1. β-Si$_{3}$N$_{4}$ (0001) facet functionalized with NH$_{2}$ at 6.0/nm² and NH at 6.0/nm², Sb atom (in C4H12N2Sb; bonded to 2 N, and to N of the surface) of the adsorbed product of the step N-H* + Sb(NMe2)3 → N-Sb(NMe2)2* + HNMe2, adsorbed at an areal density of 0.67/nm²: r²SCAN ΔSCF on r²SCAN+rVV10 geometries (remark: its lab check passed, but had no case like this; its calibration, in a metal, may not carry over; the product may have lower forms; less sure, as electrons probably drifted into a level that the hole pulls down) core-level Sb 3d5/2 binding energy (from the vacuum level of the adsorbate-free surface, calibrated to one measured line) 533.53 eV
2. a-SiO$_{2}$ with OH coverage of 4.1 nm⁻², Sb atom (in ClSb; bonded to Cl, and to 2 O of the surface) of the adsorbed product of the step O-H* + O-SbCl2* → (O)2SbCl* + HCl (earlier: SbCl3 binds at O-H and loses Cl as HCl), adsorbed at an areal density of 0.69/nm²: r²SCAN ΔSCF on r²SCAN+rVV10 geometries (remark: its lab check passed, but had no case like this; one small patch, and a learned potential made the glass; the surface is metastable, as it has a lower form; its calibration, in a metal, may not carry over; the product may have lower forms; less sure, as electrons probably drifted into a level that the hole pulls down) core-level Sb 3d5/2 binding energy (from the vacuum level of the adsorbate-free surface, calibrated to one measured line) 536.97 eV